## β-Si₃N₄(0001) (NH₂: 6.0 nm⁻², NH: 6.0 nm⁻²), band of the symmetric N-H stretch of weakly hydrogen-bonded NH2 bonded to Hf and Si (one mode per cell) at the reacting site before the step N-Hf(NH2)(NEtMe)2* + NH3 → N-Hf(NH2)2(NEtMe)* + HNEtMe (earlier: Hf(NEtMe)4 binds at N-H and loses NEtMe as HNEtMe, then NH3 replaces the grafted group's NEtMe with NH2, releasing HNEtMe), slab model with a cell area of 1.5 nm²
rev-vdW-DF2 results
remark: such values missed their lab check in r2SCAN+rVV10
harmonic vibrational wavenumber ν̃: 3346 1/cm

## reaction Hf(cyclo[CCHCHCHCH])Cl3* → HfCl3* + cyclo[CCHCHCHCH]* on Hf/N-terminated HfN(100)
harmonic transition-state theory on optB88-vdW//rev-vdW-DF2 results
remark: the same calculation in rev-vdW-DF2 missed its lab check on barriers
log10 k_fwd (s⁻¹) at 200 °C: -10.8
log10 k_fwd (s⁻¹) at 300 °C: -6.6
log10 k_fwd (s⁻¹) at 400 °C: -3.6
lg(k_rev/s⁻¹) at 300 °C, site-normalised, unit coverages: 5.4

## HfZrO4 [Pc], N on O's site next to Ta on Hf's site, polar orthorhombic phase, Hf and Zr in alternate (001) planes, charge 0, on the O site with 2 Hf at 2.13 to 2.25 Å and 2 Zr at 2.13 to 2.26 Å, atom: N with 1 Ta at 1.97 Å, 2 Zr at 2.12 to 2.23 Å, 1 Hf at 2.25 Å and 2 O at 2.50 to 2.51 Å, part of the defect
r2SCAN meta-GGA results
ground-state q_Bader(N): -1.59 e

## amorphous In-Ga-Zn-O (In:Ga:Zn = 1:4:1), O atom (neighbours Ga at 1.95 Å (which has 5 O), Ga at 2.10 Å (5 O), In at 2.14 Å (5 O), In at 2.17 Å (6 O); 2.45 Å from the defect) at an O vacancy (charge 0; the missing O was bonded to 1 In, 2 Ga and 1 Zn; nearest metals Ga at 1.5 Å, Zn at 1.7 Å, Ga at 2.3 Å, In at 2.3 Å and Ga at 3.5 Å)
HSE06 ΔSCF on r²SCAN geometries results
remark: not checked against measurements; a learned potential made the glass
O 1s chemical shift in binding energy, referenced to the average of all O sites in the defect-free film: 0.28 eV

## TiAlN₂ [I4₁/amd], one C atom captured by the N monovacancy, C in V_N (3 Al, 3 Ti nearby), solution energy with vacancy formation, C from CH₄, H₂ released, μ_N = elemental N
PBEsol on rescaled r²SCAN geometries results
remark: not checked against measurements
solution energy E_sol excluding zero-point energy: 3.64 eV
dissolution energy with r2SCAN zero-point correction: 3.12 eV

## amorphous oxide of Ga and Zn in the atomic ratio 5:1, Ga atom (bonded to 5 O; to 4 O without the defect; 2.47 Å from the defect) at an O vacancy (charge +2; the missing O was bonded to 2 Ga and 1 Zn; nearest metals Ga at 2.1 Å, Ga at 2.5 Å, Zn at 2.6 Å, Ga at 2.9 Å and Ga at 3.3 Å)
r2SCAN meta-GGA results
remark: not checked against measurements; a learned potential made the glass; includes a lasting rearrangement of the glass; without the cell's charged background, about 0.2 eV higher per unit of positive charge; with the core hole its sign may differ
Ga 1s XPS binding energy shift (initial-state approximation) referenced to the mean of all Ga sites in the defect-free film: 0.64 eV
ΔE_B(Ga 1s, initial state) with respect to the same site in the defect-free cell: 0.49 eV

## bcc W Σ5 (210)[001] symmetrical tilt grain boundary with P impurity, areal solute density 1/0.90 nm⁻²
RPBE results
remark: the same calculation in r2SCAN missed its lab check; may depend strongly on the coverage
segregation energy at the most stable site, relative to a substitutional site in bulk W (negative = favorable segregation): -3.17 eV

## SrF2(111), reaction Sr* + 2 F* + 2 CH3OH(g) → Sr vacancy + Sr(OCH3)2(g) + 2 HF(g) at a top Sr atom (originally bonded to 7 F), 1.29 nm² cell
HSE06-D3(BJ)//r²SCAN+rVV10 results
remark: r2SCAN+rVV10 missed its lab check on which materials etch
overall reaction energy, normalised to the number of atoms removed: 8.01 eV

## reaction chd* → cyclo[CH₂CHCHCHCHCH]* + H* on Ru(0001) precovered with 11.8 F per nm², 1.02 nm² cell, chd: 1,3-cyclohexadiene
optB88-vdW//rev-vdW-DF2 results
remark: the same calculation in rev-vdW-DF2 missed its lab check on clean surfaces' barriers; the barrier may be too low, as DFT didn't follow the whole path; any barrier to entering the layer is left out
TS energy vs. gas-phase reactant: -0.59 eV

## h-BN, N–C defect pair (NB–CB), at the measured lattice, charge -1, C1 symmetry, local vibrational mode: the only one, mainly a stretch of N-C
DFT (PBEsol) results
remark: the structure may be metastable in r2SCAN; may lie within the host's longitudinal optical band
ω_harm: 1553 1/cm

## α-cristobalite SiO2(101) with 4.9 single silanols per nm², C atom (in C4H10InO3; bonded to 3 H and C; one of 2 alike) of the adsorbed product of the step O-InEt2* + O3 → O-InEt(OOOEt)* (earlier: InEt3 binds at O-H and loses Et as C2H6), coverage 0.61 per nm²
r²SCAN ΔSCF on r²SCAN+rVV10 geometries results
remark: not checked against measurements; the product may have lower forms
core-level C 1s binding-energy shift (relative to C bonded to 3 H and C in gaseous InEt3): 0.06 eV
initial-state part of the C 1s shift (relative to C bonded to 3 H and C in gaseous InEt3): 0.66 eV
final-state (screening) part of the C 1s shift (relative to C bonded to 3 H and C in gaseous InEt3): -0.60 eV

## polar orthorhombic (Pca21) ZrO2 with Be on 3.12% of the cation sites and compensating vacancies on 1.56% of the O sites, (001) film at +2% biaxial strain, one quasi-random Zr31BeO63 cell, uniform polarization reversal with the polar and spacer layers swapping roles
r²SCAN+rVV10 results
remark: not checked against measurements; the path passes a structure below both polar states
energy barrier to polarisation reversal, ΔE_b: 20.3 meV per formula unit

## ZnF₂ in its bulk form [P42/mnm], etch reaction ZnF2(s) + iPrOH(g) → ZnF(OiPr)(g) + HF(g)
rev-vdW-DF2//r²SCAN+rVV10 results
remark: only r2SCAN+rVV10 has a lab check's verdict
overall reaction energy, normalised to the number of atoms removed: 2.42 eV

## fluorinated (111) surface of cubic bixbyite In₂O₃, 3.4 F atoms/nm², ligand transfer F* + Al(CH3)3 → CH3* + AlF(CH3)2, which hands CH3 to a top In atom (originally bonded to 3 O and 3 F; already with 2 CH3 in place of as many F; already 2.7 Å from its original site), in-plane supercell area: 1.78 nm2
r²SCAN+rVV10 results
remark: not checked against measurements; the reagent may bind far more strongly at the surface's O
E_ads of the reactant prior to reaction (more negative = stronger binding): -1.94 eV

## amorphous oxide of Ga and Zn in the atomic ratio 1:2, O atom (bonded to 3 Ga; 3.10 Å from the defect) at interstitial H (charge +1; as a hydroxyl; nearest metals Zn at 2.3 Å, Zn at 2.5 Å, Ga at 2.6 Å, Zn at 2.8 Å and Ga at 2.9 Å)
HSE06 on r²SCAN geometries results
remark: such values missed their lab check; a learned potential made the glass; includes a lasting rearrangement of the glass
¹⁷O quadrupolar coupling constant C_Q: -3.90 MHz

## amorphous oxide of Ga and Zn in the atomic ratio 2:1, Ga atom (bonded to 4 O at 1.82 to 1.92 Å), defect-free quenched configuration #5
r2SCAN meta-GGA results
remark: such values missed their lab check; a learned potential made the glass; the sign means little, as η is near 1
nuclear quadrupole coupling constant C_Q of ⁷¹Ga: -20.9 MHz
quadrupolar asymmetry parameter η_Q: 0.92

## Zn_1 on Cu(111)
r²SCAN+rVV10 results
adatom–Cu bond length (shortest) at the lowest-barrier diffusion transition state: 2.35 Å
adatom height at the transition state of the easiest hop, relative to the clean surface's outermost atom: 1.89 Å
Bader charge at the saddle point of the lowest-barrier hop: 0.20 e
abs(m_s) of the adatom from Hirshfeld partitioning, saddle point of the lowest-barrier hop: 0.00 Bohr magnetons

## InP, Ga on the P site (GaP), charge -1, spin 1/2, about C1 symmetry, nucleus: In with 3 P at 2.55 to 2.58 Å and 1 Ga at 2.68 Å, 2.68 Å from the atom with the most spin
HSE06 hybrid DFT results
remark: the isotropic part lacks core polarization
isotropic part of the ¹¹⁵In hyperfine interaction: 984 MHz
axial component of the ¹¹⁵In hyperfine tensor, (A∥ − a_iso)/2: 106 MHz

## the reaction Co(acac)2* → Co(CH3C(O)CHC(CH2)O)(acac)* + H* on Co/Si-terminated CoSi(100) precovered with 3.8 I per nm², 1.56 nm² cell, acac: acetylacetonate
rev-vdW-DF2 results
remark: this method missed its lab check on clean surfaces' barriers; a pose with a barely broken bond is lower; an adsorbed state may be short-lived; the barrier may be too high, as the path starts above the reactants' lowest state; the search may have missed a lower arrangement of the layer
forward activation barrier from the adsorbed reactant: 1.30 eV

## amorphous HfO₂ (6.7 OH per nm²) after substitution of Br for OH at 6.7 per nm², recoil ejection of HfBr2 from the surface, collective outward-normal kick to HfBr₂, 2 Hf-O and 1 Hf-Br surface bonds, Hf 2.07 Å below the highest atom, 1.19 nm² cell, 0 K
RPBE on r²SCAN geometries results
remark: not checked against measurements; a learned potential made the glass
energy required to fully detach neutral HfBr₂ without re-optimisation of either fragment: 10.11 eV

## Al₂SiO₅-covered GaN(0001), Ga atom (bonded to 3 N at 1.90 to 1.94 Å and 1 S at 2.25 Å; bonded to the added S; 1.6 Å into the GaN from the interface at the N face (000-1) of GaN) at an N dangling bond (backed by three Ga) with S in place of the N (charge 0; 0.6 Å into the GaN from the interface at the N face (000-1) of GaN) in a stack
r²SCAN ΔSCF on HSE06 geometries results
remark: atoms' shifts narrowly missed their lab check; one small model of the interface
Ga 2p core-level shift relative to the same atom in the defect-free structure: 0.02 eV

## amorphous oxide of In and Zn in the atomic ratio 1:2, O atom (bonded to 1 In and 3 Zn; 2.82 Å from the defect) at an O vacancy (charge +2; the missing O was bonded to 2 In and 2 Zn; nearest metals Zn at 2.2 Å, Zn at 2.7 Å, In at 2.8 Å, In at 3.0 Å and Zn at 3.1 Å)
LAK on r²SCAN geometries results
remark: such values missed their lab check; a learned potential made the glass; the sign means little, as η is near 1
¹⁷O quadrupolar coupling constant C_Q: -2.22 MHz

## clean hexagonal La₂O₃(0001), Mo atom (in F5Mo; bonded to 5 F, and to O of the surface) of reacted MoF6 (split into F5MoO (with O from the slab, on La) and F (on La)), surface coverage 0.83 nm⁻²
HSE06 ΔSCF on r²SCAN+rVV10 geometries results
remark: not checked against measurements; other products may be lower; a little less sure, as it converged slowly; less sure for a transition metal in a compound
Mo 3d5/2 BE shift from Mo with 6 bonded F neighbors in MoF₆ vapor: -5.84 eV

## AlN, S–Li defect pair (SN–LiAl), charge +2, spin 3/2, about C3v symmetry, nucleus: Al with 4 N at 1.87 to 1.89 Å, 1.89 Å from the atom with the most spin, mean of 6 alike
r²SCAN on HSE06 geometries results
remark: the ground state is unsure; the sign means little, as η is near 1
e²qQ/h of ²⁷Al: -3.35 MHz

## CH₃CH(CH₂)N(a) → CH₃CH(CH)N(a) + H(a) on CoSi₂(110)-Co/Si
harmonic transition-state theory on rev-vdW-DF2 results
remark: this method missed its lab check on barriers
log10 k_fwd (s⁻¹) at 200 °C: 9.5
log10 k_fwd (s⁻¹) at 300 °C: 10.1
log10 k_fwd (s⁻¹) at 400 °C: 10.6
lg(k_rev/s⁻¹) at 300 °C, site-normalised, unit coverages: 9.8

## Al₂O₃ layer on the (001) surface of silicon, O atom (bonded to 2 Al at 1.69 to 1.71 Å with an angle of 121°; 3.2 Å from the defect's centre; 2.4 Å into the amorphous Al2O3 from the interface) at a Si dangling bond (backed by two Si and one O) (charge 0; spin moment 1 μB; 0.6 Å into the Si from the interface) in a stack
PBEsol ΔSCF on HSE06 geometries results
remark: atoms' shifts narrowly missed their lab check; one small model of the interface
O 1s ΔBE (initial-state part, ref. mean BE inside a-Al₂O₃ without the defect): -0.86 eV
O 1s CLS, screening part (ref. mean line inside defect-free a-Al₂O₃): -0.36 eV

## amorphous In-Ga-Zn-O (In:Ga:Zn = 4:2:3), O atom (neighbours Zn at 1.92 Å (which has 3 O), Ga at 2.10 Å (5 O), In at 2.10 Å (5 O), In at 2.58 Å (6 O); 3.3 Å from the defect) at an O vacancy (charge 0; the missing O was bonded to 1 In, 1 Ga and 1 Zn; nearest metals Ga at 1.5 Å, In at 1.7 Å, Zn at 2.3 Å, In at 3.2 Å and Zn at 3.4 Å), spectral broadening 1 eV, measured ZnO peak used as the energy calibration standard
r²SCAN with half a core hole results
remark: not checked against measurements; a learned potential made the glass
maximum cross-section σ_max of the 1st of 4 O K-edge absorption peaks: 1.05 Mb
O K-edge XAS intensity at the top of peak 2 of 4 (as a cross section): 0.87 Mb
peak absorption cross section σ_peak at the oxygen K edge (3rd peak out of 4): 1.03 Mb
O K-edge XAS peak cross-section (peak 4 of 4): 0.36 Mb

## PbZrO₃ [Pbam], Se on the O site (SeO), site 4f (2 Zr neighbours, ⟨d⟩ = 2.05 Å)
HSE06 hybrid DFT results
remark: a lower state may be missing; a further charge may be stable
maximum stable charge state: 6 e

## amorphous In-Ga-Zn oxide (In:Ga:Zn = 1:1:2), In atom (bonded to 5 O; 2.39 Å from the defect) at interstitial H (charge -1; as a hydroxyl; nearest metals Zn at 2.2 Å, In at 2.4 Å, Zn at 2.4 Å, Zn at 2.7 Å and Zn at 3.0 Å)
r2SCAN meta-GGA results
remark: not checked against measurements; a learned potential made the glass; it may ionize in a larger cell; metals trap two of the electrons, and in HSE06 such forms are almost never as stable as charge +1; without the cell's charged background, about 0.2 eV higher per unit of positive charge; with the core hole its sign may differ
In 1s XPS binding energy shift (initial-state approximation) referenced to the mean of all In sites in the defect-free film: 0.00 eV
ΔE_B(In 1s, initial state) with respect to the same site in the defect-free cell: 0.09 eV

## H_i in a-In-W-O (In:W = 5:1), independent structural model 5 with 165 atoms
HSE06 (relaxed in HSE06) + transition-state theory with r²SCAN prefactors results
remark: a learned potential made the glass; the activation energy is too high, to judge by measurements on In-Ga-Zn oxides
Arrhenius activation energy of the defect diffusivity (q = +1, 100–400 °C): 1.00 eV
log10 of the diffusion pre-exponential factor D_0 in cm²/s, charge state +1, 100 to 400 °C: -1.6

## single bismuth adatom at an A-type step, with its square microfacet, on Ag(111)
DFT (PBEsol) results
remark: the same calculation in r2SCAN+rVV10 missed its lab check on metal adatoms
E_ads at the step foot (vs. free atom, negative = bound): -3.676 eV

## gaseous Zn(OiPr)2, name: diisopropoxozinc
binary-encounter-Bethe (BEB) theory on G0W0 levels//ωB97X-D3(BJ) results
remark: not checked against measurements
ionization rate constant K_iz for Maxwellian electrons at T_e = 2 eV: 4.2e-16 m³/s
ionization rate constant K_iz for Maxwellian electrons at T_e = 3 eV: 3.7e-15 m³/s
ionization rate constant K_iz for Maxwellian electrons at T_e = 5 eV: 2.6e-14 m³/s
ionization rate constant K_iz for Maxwellian electrons at T_e = 10 eV: 1.5e-13 m³/s